Calculated properties

[r2SCAN] Σ97 (940)[001] symmetric tilt grain boundary in fcc Al: smallest distance between two Al atoms = 2.50 angstrom
[r2SCAN] the Σ19 (116)[1-10] symmetric tilt grain boundary in CsCl-type IrAl: smallest distance between two Al atoms = 2.62 angstrom, shortest Al–Ir interatomic distance = 2.43 angstrom, smallest distance between two Ir atoms = 2.74 angstrom
[r2SCAN] Σ25 (430)[001] symmetric tilt grain boundary in CsCl-type NiAl (remark: may depend on the cell's size): smallest distance between two Al atoms = 2.64 angstrom, shortest Al–Ni interatomic distance = 2.36 angstrom, smallest distance between two Ni atoms = 2.29 angstrom
[r2SCAN] the Σ9 (111)/(-1-15)[1-10] asymmetric tilt grain boundary in CsCl-type RuAl: smallest distance between two Al atoms = 2.54 angstrom, shortest Al–Ru interatomic distance = 2.29 angstrom, smallest distance between two Ru atoms = 2.58 angstrom
[r2SCAN] the Σ13 (431)[-111] symmetric tilt grain boundary in L12 Al3Sc: smallest distance between two Al atoms = 2.46 angstrom, shortest Al–Sc interatomic distance = 2.74 angstrom, smallest distance between two Sc atoms = 3.07 angstrom